| formula | space group | case | experiment | functional | result |
|---|---|---|---|---|---|
| TlHg3SbTe5 | R-3m | - | - | r2SCAN+rVV10 | density 7.53 g cm⁻³; signed distance to the hull of all other phases (positive above) 41 meV atom⁻¹; cohesion energy 2.14 eV/atom |
| KCuSe | P63/mmc | gap: HSE06, wavelength: 808, thickness: 500 | - | r2SCAN with independent particles and HSE06's gap, where absorption reaches 1 per μm | absorption onset (α = 1 μm⁻¹) 1.35 eV |
| V4Si2O11 | P1 | - | - | r2SCAN+U | net magnetic moment μ 0.2 μB per atom |
| KMg2Fe3S7 | R3m | - | - | r²SCAN | largest atomic magnetic moment 3.53 μ_B; net magnetization 0.00 T; ferromagnetic stabilization energy relative to the lowest competing magnetic order -266 meV per magnetic atom |
| Cs2NaGaI6 | Fm-3m | - | - | r2SCAN+rVV10 | density 4.58 g cm⁻³; signed distance to the hull of all other phases (positive above) 97 meV atom⁻¹; cohesion energy 2.61 eV/atom |
| Na2C2O4(CO3) | P-1 | - | - | r²SCAN | ΔH_f -1.6 eV/atom |
| Th7B2C3 | Pm | - | - | r²SCAN | net magnetic moment μ 0.0 μB per atom |
| Rb3Ca2F7 | I4/mmm | - | - | r²SCAN | ΔH_f -3.6 eV/atom |
| MgNbAu2 | Fm-3m | - | - | r²SCAN | density 12.00 g cm⁻³; signed distance to the hull of all other phases (positive above) 192 meV atom⁻¹; cohesion energy 3.96 eV/atom; electronic density of states at the Fermi level N(E_F) 0.64 per eV per atom |
| Cs2InGaBr6 | Fm-3m | - | - | r2SCAN+rVV10 | net magnetic moment μ 0.0 μB per atom |
| SrCaMnTiO6 | Pma2 | - | - | r2SCAN+U | density 4.86 g cm⁻³; signed distance to the hull of all other phases (positive above) 30 meV atom⁻¹ |
| NaScTi2O6 | R3 | - | - | the RPA on the volume (on PBEsol's orbitals) | RPA equilibrium volume 10.98 Å3/atom |
| SrMn2As2 | P-3m1 | - | - | r2SCAN+rVV10 | density 5.04 g cm⁻³; signed distance to the hull of all other phases (positive above) -124 meV atom⁻¹; cohesion energy 3.92 eV/atom |
| KNb3O4N2 | Amm2 | - | - | r2SCAN+rVV10 | net magnetic moment μ 0.2 μB per atom |
| CuVCl3 | R-3c | - | - | r2SCAN+U | largest atomic magnetic moment 2.50 μ_B; net magnetization 0.00 T; ferromagnetic stabilization energy relative to the lowest competing magnetic order -2.6 meV per magnetic atom |
| Na3VSe4 | I-43m | - | - | r2SCAN+rVV10 | net magnetic moment μ 0.0 μB per atom |
| Ba3InS4Cl | I4/mcm | - | - | r²SCAN | net magnetic moment μ 0.0 μB per atom |
| ErIr2Si2 | I4/mmm | - | - | r²SCAN | density 12.49 g cm⁻³; electronic density of states at the Fermi level N(E_F) 0.34 per eV per atom |
| vanadium monoxide (VO) | P63/mmc | - | VO (Fm-3m): density 5.758 g/cm³ | HSE | theoretical E_g^dir 3.40 eV; density 5.65 g cm⁻³ |
| TiVMo2O6 | R3 | - | - | r2SCAN+U+rVV10 | largest atomic magnetic moment 2.01 μ_B; net magnetization 0.00 T |
| LiCrTcO4 | Pc | - | - | r2SCAN+U | ΔH_f -2.1 eV/atom |
| MgHfCu | P4/nmm | - | - | GGA-PBE | shear modulus μ 50 GPa; modulus of elasticity in tension 123 GPa |
| PtCd2Zn2 | Pn-3m | - | - | r²SCAN | net magnetic moment μ 0.0 μB per atom |
| Li2Eu2SbAs | P21/m | - | - | r²SCAN | largest atomic magnetic moment 6.88 μ_B; net magnetization 1.14 T; magnitude of the spin polarization at the Fermi level 100 %; ferromagnetic stabilization energy relative to the lowest competing magnetic order 8 meV per magnetic atom |